Q: What does transition-state theory on r2SCAN+rVV10 (no better than guessing on published processes) give for the initial uptake of MoCl5 after the inhibitor benzenethiol (100 Pa; a full layer wherever it stays) on W(110) (bare) against a-Si3N4 terminated by NH2 at 4.3 per nm² and NH at 4.3 per nm² (under 10 Pa of precursor) (remark: this method missed its lab check on sticking probabilities; first steps on ideal surfaces, not a film's selectivity; one patch of a glass that a learned potential made; the slab has a lower form; this approach missed its lab check on selectivity; uptake on Si3N4 may be too high; uptake on W(110) is rough)?
A: The log10 of the uptake rate on W(110) over that on Si3N4 (250 °C) is 0.0.